{"formula": "CoPtAl5", "sg": "Cm", "xc": "r2SCAN meta-GGA", "remark": "doubtful: it includes the strain energy of another functional's geometry", "formation energy [eV/atom]": -0.36}
{"formula": "Cs2SnCdCl6", "sg": "P4/mmm", "xc": "DFT-LDA", "remark": "doubtful", "elastic constant C44 [GPa]": 8.10, "Poisson's ratio (Hill average)": 0.319, "longitudinal speed of sound in a polycrystal [km/s]": 3.643, "transverse speed of sound in a polycrystal [km/s]": 1.880, "elastic Debye temperature [K]": 202.5}
{"formula": "Sn3SeTe2", "sg": "P-3m1", "xc": "PET-OMAD-S (machine-learned potential)", "formation energy [eV/atom]": -0.34}
{"formula": "Cd2Mg3Se2Te3", "sg": "Cm", "xc": "r2SCAN meta-GGA", "remark": "doubtful", "hole mass (harmonic mean over directions) [m_e]": 0.423}
{"formula": "W2CrO9", "sg": "Cmmm", "case": "with the lattice vectors of W2MoO9", "xc": "GGA-PBEsol", "density of states within about 0.4 eV of the Fermi level [states/eV per atom]": 0.260}
{"formula": "zinc-blende SiGe", "sg": "F-43m", "xc": "WC", "calculated smallest direct gap [eV]": 1.750}
{"formula": "tin monoselenide (SnSe)", "case": "2D sheet, +1.5% in-plane biaxial strain", "xc": "GGA-PBE", "energy relative to the unstrained cell [meV/atom]": 3.053, "mean in-plane stress, positive in tension [N/m]": 0.631}
{"formula": "rutile-type ZrO2", "sg": "P42/mnm", "xc": "r2SCAN meta-GGA", "hole mass (harmonic mean over directions) [m_e]": 1.944}